C6H4ClNO (P21), ε_biax = +2% in the (100) plane by r2SCAN+D4 -> computed minimum direct band gap 0.940 eV
InY3S6 (Cmc21), keeping the Bi3InS6 lattice by HSEsol -> computed minimum direct band gap 3.283 eV
CrAgLiO4 (I-4) by GW (G0W0 from HSE06) -> computed minimum direct band gap 4.705 eV, median photon energy hν for optical transitions 8.481 eV
Hg3ZnS4 (Amm2) by hybrid DFT (HSE06) -> computed minimum direct band gap 0.953 eV
Sb4SSeTe4, two-dimensional structure, +1% uniaxial strain along the shortest lattice vector by DFT (r2SCAN) -> computed minimum direct band gap 1.005 eV
C4H6N2Te2Ge (Pmmn), at p = 4 GPa by HSE06+D3(BJ) -> computed minimum direct band gap 2.797 eV
Mg2YSbO6 (R3), +2.4% shear strain between [0001] and [1-100] by hybrid DFT (HSE06) -> computed minimum direct band gap 5.554 eV, E_strain 1.852 meV/atom, shear stress τ 2.108 GPa
Si3C4 (C2/m), [100], [010] shear strain component = +1.5% by hybrid DFT (HSE06) -> computed minimum direct band gap 2.352 eV, directionally averaged hole effective mass (harmonic mean) 0.441 m₀, E_strain 1.464 meV/atom, shear stress τ 3.299 GPa